Relaxed structures from a DFT study of Sc at the Σ5 (001) twist grain boundary in fcc Cu

They can include metastable forms and reference structures, such as a clean host or a free molecule. Learned potentials proposed many of the starting structures, and made any amorphous part.

A bicrystal and its third vector (Cu149Sc), relaxed in r2SCAN:
150
Lattice="5.6536 5.6536 -0.0093 -5.6536 5.6536 0.0039 -2.8541 -0.5394 27.4663" pbc="T T T"
Cu 0.757 2.523 0.18
Cu -0.235 4.826 0.202
Cu -3.715 5.997 0.187
Cu 1.938 5.999 0.187
Cu -1.41 6.99 0.192
Cu 4.244 6.992 0.187
Cu 0.756 8.176 0.179
Cu -0.236 10.479 0.197
Cu -0.892 3.115 1.932
Cu -4.234 4.226 1.928
Cu 1.418 4.226 1.92
Cu -2.008 5.343 1.932
Cu 3.644 5.342 1.921
Cu -3.121 7.653 1.917
Cu 2.533 7.655 1.913
Cu -0.893 8.767 1.924
Cu 0.264 0.847 1.981
Cu 0.265 6.5 1.984
Cu -1.446 1.412 3.723
Cu 0.828 2.549 3.719
Cu -2.564 3.67 3.738
Cu 3.086 3.668 3.724
Cu -0.303 4.795 3.72
Cu -3.685 5.936 3.717
Cu 1.965 5.933 3.719
Cu -1.444 7.062 3.723
Cu 0.831 8.2 3.716
Cu -0.304 10.448 3.715
Cu 0.255 0.845 5.485
Cu -0.867 3.107 5.519
Cu -4.261 4.243 5.507
Cu 1.389 4.241 5.511
Cu -1.998 5.364 5.519
Cu 3.653 5.361 5.497
Cu 0.257 6.495 5.5
Cu -3.133 7.629 5.512
Cu 2.521 7.629 5.509
Cu -0.865 8.758 5.501
Cu -1.429 1.396 7.283
Cu 0.824 2.541 7.289
Cu -2.566 3.67 7.3
Cu -0.306 4.802 7.315
Cu -3.712 5.928 7.279
Cu 1.953 5.934 7.288
Cu -1.437 7.062 7.292
Cu 0.818 8.206 7.275
Cu -2.555 9.33 7.281
Cu -0.305 10.456 7.294
Cu -3.135 7.629 9.048
Cu 2.519 7.627 9.044
Cu -0.87 3.077 9.082
Cu -4.282 4.215 9.1
Cu 1.415 4.24 9.081
Cu -2.032 5.366 9.091
Cu 3.668 5.389 9.088
Cu -5.373 6.481 9.095
Cu 0.255 6.525 9.081
Cu -0.893 8.775 9.09
Cu 0.96 2.4 10.877
Cu -2.711 3.531 10.885
Cu -5.964 4.802 10.854
Cu 2.093 6.069 10.876
Cu -1.58 7.206 10.88
Cu -1.333 1.527 10.983
Cu -3.582 5.825 10.978
Cu 0.716 8.075 10.973
Cu -2.689 9.432 10.975
Sc -0.312 4.803 11.087
Cu -4.378 4.179 12.674
Cu 3.751 5.424 12.669
Cu -5.342 6.39 12.672
Cu -0.933 8.866 12.666
Cu -3.139 1.975 12.906
Cu -3.141 7.633 12.901
Cu 0.251 3.117 13.117
Cu -2.001 4.235 13.128
Cu 1.369 5.372 13.118
Cu -0.888 6.486 13.119
Cu -5.973 4.804 14.648
Cu -1.453 2.481 14.802
Cu 2.002 3.67 14.802
Cu -0.319 4.803 14.849
Cu -2.643 5.938 14.805
Cu 0.816 7.126 14.8
Cu -3.691 3.641 14.889
Cu 3.052 5.968 14.88
Cu -4.811 7.087 14.885
Cu -1.484 8.176 14.878
Cu -0.873 0.831 16.599
Cu -3.149 1.978 16.648
Cu 0.241 3.11 16.61
Cu -2.016 4.241 16.618
Cu -4.296 5.355 16.601
Cu 1.373 5.368 16.609
Cu -0.885 6.499 16.608
Cu -3.148 7.632 16.642
Cu 0.23 8.778 16.597
Cu -2.001 9.906 16.602
Cu -1.45 2.541 18.395
Cu -3.721 3.675 18.407
Cu 1.94 3.677 18.395
Cu -5.976 4.803 18.409
Cu -0.323 4.804 18.39
Cu -2.588 5.931 18.395
Cu 3.074 5.933 18.396
Cu -4.849 7.062 18.401
Cu 0.802 7.069 18.394
Cu -1.451 8.202 18.397
Cu -0.89 0.848 20.18
Cu -3.154 1.977 20.186
Cu -5.414 3.108 20.2
Cu 0.24 3.109 20.185
Cu -2.02 4.239 20.174
Cu -4.283 5.368 20.184
Cu 1.37 5.369 20.175
Cu -0.892 6.501 20.174
Cu -3.153 7.631 20.18
Cu -2.02 9.894 20.18
Cu -2.59 0.282 21.966
Cu -1.466 2.543 21.963
Cu -3.709 3.674 21.975
Cu -5.981 4.813 21.976
Cu -0.328 4.813 21.962
Cu -2.588 5.934 21.957
Cu -4.85 7.06 21.971
Cu 0.803 7.058 21.963
Cu -1.465 8.196 21.966
Cu -3.711 9.327 21.967
Cu -5.415 3.11 23.708
Cu 0.237 3.112 23.699
Cu -3.147 1.953 23.771
Cu -2.033 4.264 23.764
Cu -4.26 5.38 23.767
Cu 1.391 5.378 23.763
Cu -6.574 6.491 23.764
Cu -0.92 6.49 23.761
Cu -3.146 7.607 23.766
Cu -2.035 9.917 23.764
Cu -1.437 2.608 25.493
Cu -3.742 3.602 25.507
Cu -5.913 4.787 25.507
Cu -0.263 4.788 25.501
Cu -4.922 7.09 25.494
Cu 0.729 7.089 25.49
Cu -1.437 8.263 25.493
Cu -3.743 9.256 25.5
Cu -2.6 0.282 25.716
Cu -2.599 5.936 25.716
Cu -5.44 3.115 27.439
Cu 0.212 3.116 27.428
